Calculated properties

According to r²SCAN+D3(BJ)-ATM, a neutral Pd-on-Zn antisite (next to 1 Pd, 9 Zn and 2 Zr) in ZrPdZn11 (P-1) (26-atom cell, from the pure elements) has a ΔEf of -0.6 eV. At the PET-OMat-S (machine-learned potential) level, a neutral Al-site vacancy in Al2Zr2Si2C5 (R-3m) (supercell size: 33 atoms, reference: pure elements) shows a ΔEf of 4.1 eV. At the BEEF-vdW level, a neutral Rh vacancy in RuRhAl12 (Amm2) (56-atom cell, from the pure elements) (remark: doubtful: it includes the strain energy of another functional's geometry) shows a ΔEf of 3.4 eV. At the PBEsol level, a neutral Pd-on-Si antisite (6-fold site) in Pd2AuSi4 (R-3m) (28-atom cell, from the pure elements) shows a ΔEf of 0.1 eV. At the SevenNet-l3i5 (machine-learned potential) level, a neutral B vacancy in CuB2SnO6 (P-1) (30-atom cell, from the pure elements) shows a ΔEf of 9.0 eV. According to optPBE-vdW, a neutral Se self-interstitial in Cr5KSe8 (C2/m) (supercell size: 28 atoms, reference: pure elements) (remark: doubtful: it includes the strain energy of another functional's geometry) has a ΔEf of 1.9 eV. At the r²SCAN+SOC level, neutral Mg on the Au site in BiAu2Mg (P4/mmm) (supercell size: 32 atoms, reference: pure elements) (remark: doubtful: it includes the strain energy of another functional's geometry) shows a ΔEf of -0.1 eV. According to HSE06, a neutral Ba vacancy in BaIrRhP2 (I-4m2) (25-atom cell, from the pure elements) (remark: doubtful: it includes the strain energy of another functional's geometry) has a ΔEf of 2.2 eV. At the PET-OMat-S (machine-learned potential) level, neutral Pd on the Pt site (next to 5 Ge, 2 Pd, 2 Pt and 1 Si) in Pt5Pd3Si2Ge6 (Pm) (supercell size: 32 atoms, reference: pure elements) shows a ΔEf of 0.1 eV. According to PBEsol, a neutral Pb-site vacancy (site 2 of 2) in Sn2CdPb3S6 (P-1) (supercell size: 36 atoms, reference: pure elements) has a ΔEf of 1.2 eV. According to r2SCAN, a neutral O interstitial in NbTa2 (I4/mmm) (27-atom supercell, Nb-rich conditions) has a ΔEf of -4.2 eV. According to SevenNet-l3i5 (machine-learned potential), a neutral Ge-site vacancy in α-cristobalite germanium dioxide (P4_12_12) (24-atom supercell, O-rich conditions) has a ΔEf of 6.5 eV.